{"compound": "amorphous Al2O3 on amorphous In3GaZn2O8", "system": "Zn atom (bonded to 4 O at 1.90 to 2.02 Å; 3.4 Å from the defect's centre; 1.9 Å into the amorphous In3GaZn2O8 from the interface) at an O vacancy with added 2 H (charge +4; 2.3 Å into the amorphous In3GaZn2O8 from the interface) in a stack", "method": "HSE06 hybrid DFT", "remark": "one small model of the interface; includes a wider rearrangement of the stack; an unsure alignment; the passivant doesn't stay bonded at the defect; the defect has rebonded away from its first site", "IAO-derived net atomic charge q(Zn) in the ground state [e]": 1.52}